DFT results

Q: What does ωB97M-V/SMD//B3LYP-D4 with 12 explicit outer waters give for the reaction [Ni(H2O)6]²⁺ + CH3S⁻ ⇌ [Ni(CH3S)(H2O)5]⁺ + H2O in aqueous solution (ligand, in any protonation state: methanethiolate) (remark: this method missed its lab check; the method's mean absolute error on like measurements is 1.8 log units; a structure keeps a stray imaginary mode)?
A: The log10 of the binding constant at 25 °C is 6.3 and the standard Gibbs energy of reaction at 25 °C is -36.0 kJ/mol.

Task: estimate the B2GP-PLYP-D3(BJ)//ωB97X-D3(BJ) result for the gas-phase dissociative electron attachment e⁻ + Ru(CO)3(CNMe) → Ru(CO)3 + CNMe⁻ (as loosely held pieces) (CNMe: methyl isocyanide) (remark: not checked against measurements).
Answer: thermochemical threshold energy at 0 K 2.33 eV